First-principles data

In5As4P [P21] was studied in r²SCAN, where its theoretical density equals 5.39 g/cm^3, its energy above the lowest-energy combination of other phases equals 9 meV per atom and its cohesive energy equals 3.06 eV per atom.
Within r2SCAN+rVV10, Sc6In2N5 [P63/mmc] is found to have a volume per atom of 14.1 Å3/atom.
Within r²SCAN, Ti3Ge2N2 [P63/mmc] is found to have a theoretical density of 5.98 g/cm^3, an energy above the lowest-energy combination of other phases of 114 meV per atom, a cohesive energy of 5.68 eV per atom and a N(EF) of 0.33 per eV per atom.
Ba2Pd3PtTl2In2 [C2] was studied in r²SCAN, where its formation enthalpy equals -0.62 eV per atom.
Within r²SCAN, the (0001) surface of NiCu4Al [P-6] (remark: on the NiCuAl side of (0001), nearest to Ni) is found to have a r2SCAN H2(g) dissociative chemisorption barrier of 0.1 eV, an energy barrier for H2 dissociation from the molecularly adsorbed state (r²SCAN) of 0.06 eV, an ETS for H2 dissociation in r2SCAN of -0.20 eV and a r2SCAN dissociative adsorption energy of H2 (adjacent fragments) of -0.73 eV.
Y2NiSi3 [C222_1] was studied in r²SCAN, where its magnetic moment per atom equals 0.00 μ_B/atom.
Hf4AsN4Te [P63/mmc] was studied in r²SCAN, where its N(EF) equals 0.14 per eV per atom.
As2Te3 [P-31c] (scheme: MBD-FI, parts: layers) was studied in HSE06+TS (on r2SCAN+rVV10's structures), where its HSE06+TS exfoliation energy equals 14.8 meV/Å^2.
Within HSE, La3Mg2Be4P3N12 [C2] is found to have a calculated smallest direct band-gap energy Eg,dir of 3.72 eV, a calculated Eg (with SOC) of 3.69 eV, a theoretical density of 4.75 g/cm^3 and an energy above the lowest-energy combination of other phases of 44 meV per atom.
Within r2SCAN+rVV10, CdSc2S4 [Fd-3m] is found to have an incompressibility of 79 GPa.
TiNbTe4 [Cmcm] was studied in r2SCAN+D4, where its formation enthalpy equals -0.65 eV per atom.
K2BaAu4 (001) [Immm] was studied in r²SCAN, where its workfunction equals 1.66 eV.